First-principles data

At the DFT-PBEsol level, a Co-for-Rh substitution in RhInF₆ (R-3) (substituted fraction x = 1/4) shows a total magnetization of the cell of 4 Bohr magnetons and a largest atomic spin magnetic moment of 2.924 Bohr magnetons.

At the DFT (r2SCAN) level, GaCo₃Fe₂ (P-3m1) shows a length of lattice vector a of 4.011 Å, a c-axis lattice parameter of 9.837 Å, a theoretical density of 8.679 g cm⁻³, a mean distance to the closest neighbouring atom of 2.436 Å and a minimum interatomic distance of 2.415 Å.